Q: What does PBEsol give for VHf3 [P6_3/mmc]?
A: The site magnetic moment (max.) is 1.20 μB, the magnetization is 0.18 T, the magnitude of the spin polarization at the Fermi level is 23 % and the ferromagnetic stabilization energy relative to the lowest competing magnetic order is 15 meV per magnetic atom.